crystal; symmetry; case; method; only stable charge state q [e]
luzonite Ga3AlAs4; P-43m; Y on Ga's site, an ordered alloy; r²SCAN with HSE06 band edges; 0.00